DFT results

| crystal | space group | case | method | remark | substitution energy [eV] |
|---|---|---|---|---|---|
| Mg<sub>4</sub>Pd<sub>3</sub> | R-3, rhombohedral | copper substituting for palladium (CuPd), 1 out of 12 | LDA | doubtful: it includes the strain energy of another functional's geometry | 1.3 |